DFT results

Compound & Symmetry & System & Method & Remark & Result \\
\hline
OH-terminated amorphous InGaZnO$_4$ (6.9 OH nm⁻²) & - & band of the Si-H stretch of SiH3 bonded to O (the 2nd highest in wavenumber of 3 such; one mode per cell) at the reacting site after the step O-H* + SiH3(NiPr2) → O-SiH3* + HNiPr2, in-plane cell area of 1.2 nm² & DFT (PBEsol) & not checked against measurements; one small patch, and a learned potential made the glass; the product may have lower forms & infrared intensity (per cell, field normal to the surface) 20 km/mol \\
rutile TiO$_2$ & P4$_2$/mnm, #136 & Ni at the Ti position (Ni$_{Ti}$), charge -1, spin 1/2, about C2h symmetry, nucleus: Ti with 6 O at 1.86 to 2.01 Å, 3.53 Å from the atom with the most spin, mean of 4 alike & r2SCAN on HSE06 geometries & - & net spin on the atom (in its Voronoi cell) 0.015 electrons \\
amorphous phase of In-Ga-Zn-O with 2:3:1 cation stoichiometry & - & O atom (bonded to 1 In and 2 Ga; 2.73 Å from the defect) at interstitial H (charge +1; as a hydroxyl; nearest metals Ga at 2.5 Å, In at 2.6 Å, Ga at 2.7 Å, In at 2.9 Å and Ga at 2.9 Å) & DFT (r2SCAN) & not checked against measurements; a learned potential made the glass; without the cell's charged background, about 0.2 eV higher per unit of positive charge; with the core hole its sign may differ & initial-state O 1s binding-energy shift (relative to its element's mean in the defect-free film) 0.03 eV; initial-state O 1s binding-energy shift (relative to the same atom without the defect) -0.10 eV \\
bare (110) face of GaAs & - & Co atom (bonded to 7 C, and to Ga of the surface) of intact adsorbed CoCp(CO)2, 0.74 nm⁻² coverage & r2SCAN on r2SCAN+rVV10 geometries & - & Bader charge of Co (ground state) 0.53 e \\
Ru(0001) (clean) & - & band of the symmetric Ru-C stretch of CH bonded to two C and Ru (2 modes per cell) at the reacting site after the step RuCp2 → Ru(C5H5)* + C5H5*, in-plane cell area of 1.0 nm² & DFT (PBEsol) & not checked against measurements; the product may have lower forms & infrared intensity (per cell, field normal to the surface) 0.1 km/mol \\
amorphous InZnO_x (In/Zn = 2/1) & - & O atom (bonded to 4 In; 2.71 Å from the defect) at an O vacancy holding two H (charge 0; as two H on metals; the missing O was bonded to 4 In; nearest metals In at 2.1 Å, In at 2.3 Å, In at 2.4 Å, In at 2.8 Å and Zn at 3.7 Å) & DFT (r2SCAN) & not checked against measurements; a learned potential made the glass; with the core hole its sign may differ & initial-state O 1s binding-energy shift (relative to its element's mean in the defect-free film) 0.23 eV; initial-state O 1s binding-energy shift (relative to the same atom without the defect) -0.18 eV \\
4H-SiC & P63mc & Co on Si's site, 4H polytype, charge +1, on the Si site with 4 C at 1.89 to 1.90 Å, atom: Si with 4 C at 1.87 to 1.91 Å, 3.1 Å from the defect & r2SCAN ΔSCF & such values missed their lab check; the frozen core may make Si's shifts 10 to 20% too large & core-level Si 2p binding-energy shift (relative to the same site in the perfect crystal) 0.36 eV; core-level Si 2p binding-energy shift (relative to the mean over Si's sites in the perfect crystal) 0.38 eV; initial-state part of the Si 2p shift (relative to the same site in the perfect crystal) 0.43 eV; final-state (screening) part of the Si 2p shift (relative to the same site in the perfect crystal) -0.07 eV \\
HfZrO4 & P-1 & interstitial Ta, an ordered alloy & DFT (r2SCAN) & the spin is unsure; a lower state may be missing & unpaired electrons (charge 0) 1; unpaired electrons (charge -1) 0.0 \\
Ge & Fd-3m, #227 & N_Ge at the (111) CTB, q = 0, including its carrier, as in heavily doped material & r2SCAN (VASP) & not checked against measurements & segregation energy (on the site nearest the fault plane, negative if bound) -0.011 eV; segregation energy (on the lowest site near the fault, negative if bound) -0.053 eV \\
Os at the coincidence interface of Cu(111) with β-Si3N4(0001) & - & one solute atom per 0.50 nm², matched at 9:1 surface cells, rotated by 0°, Si3N4 strained by -0.3% and -0.3% & DFT (PBEsol) & not checked against measurements; an idealized interface, with no sites tried inside the Si3N4 & segregation energy from a substitutional site in bulk Cu (negative if bound) (most stable site) -0.39 eV \\
bare C54-TiSi2(001) & - & O atom (in C6MoO5; bonded to C, and to Ti of the surface) of reacted Mo(CO)6 (split into C6MoO5 (on Si and Ti) and O (on Si and Ti)), coverage 0.64 per nm² & r2SCAN+rVV10 & the thin slab distorts; the surface is metastable, as it has a lower form; other products may be lower & bond length O-C 1.18 Å; bond length O-Ti (to the surface) 2.26 Å; height above the adsorbate-free surface's top heavy atom 2.3 Å \\
In$_2$O$_3$ (amorphous) & - & O atom (bonded to 4 In; 3.92 Å from the defect) at an O vacancy holding one H (charge -1; as H on metal; the missing O was bonded to 4 In; nearest metals In at 1.9 Å, In at 2.2 Å, In at 2.4 Å, In at 2.4 Å and In at 3.4 Å) & HSE06 on r2SCAN geometries & such values missed their lab check; a learned potential made the glass; it may ionize in a larger cell; metals trap two of the electrons, and in HSE06 such forms are almost never as stable as charge +1; includes a lasting rearrangement of the glass; the sign means little, as η is near 1 & quadrupole coupling C_Q of ¹⁷O 2.89 MHz \\
gas-phase ligand exchange V(N(CH3)2)4 + AlCl3 → V(N(CH3)2)3Cl + Al(N(CH3)2)Cl2 & - & - & ωB97X-D3(BJ) & - & V-N distance (reacting bond in the first reactant) 1.85 Å; V-N Mayer bond order (reacting bond in the first reactant) 0.95; Hirshfeld charge on the V in the first reactant 0.43 e; Al-Cl distance (reacting bond in the second reactant) 2.07 Å; Al-Cl Mayer bond order (reacting bond in the second reactant) 1.27; Hirshfeld charge on the Al in the second reactant 0.54 e \\
amorphous InGaO_x (In/Ga = 2/1) & - & Ga atom (with a share of the trapped electrons; neighbours O at 1.83, 1.88 and 1.90 Å; nearest metal In at 2.95 Å; 2.68 Å from the defect) at an O vacancy holding one H (charge -1; as H on metal; the missing O was bonded to 4 In; nearest metals In at 2.1 Å, In at 2.2 Å, In at 2.3 Å, In at 2.4 Å and Ga at 2.7 Å) & DFT (r2SCAN) & a learned potential made the glass; it may ionize in a larger cell; metals trap two of the electrons, and in HSE06 such forms are almost never as stable as charge +1 & gain of s electrons in the atom's sphere (relative to the same atom without the defect) 0.08 \\
Si vacancy with 3 N in place of 3 C beside it near the interface of nitrided SiO2 on the polar faces of 4H-SiC & - & Si-face 4H-SiC(0001)/nitrided SiO$_2$ interface 1, 3.2 Å on the 4H-SiC side & hybrid DFT (HSE06) & one site in one model & net spin moment (charge state -1) 0.00 μB \\
elementary step SiH$_2$I$_2$* → SiHI$_2$* + H* on CoSi$_2$(111) (Si termination) with PF$_3$ pre-adsorbed at 1.8 per nm² & - & in-plane cell area 1.12 nm² & r2SCAN+rVV10//rev-vdW-DF2 & the same calculation in rev-vdW-DF2 missed its lab check on clean surfaces' barriers; any barrier to entering the layer is left out & energy of the transition state relative to the gas-phase reactant -0.19 eV \\